First-principles data

Ti2AlB2 [#65] | r2SCAN | states at the Fermi level 0.33 per eV per atom
TiMo2Si6 [#21] | r2SCAN | states at the Fermi level 0.33 per eV per atom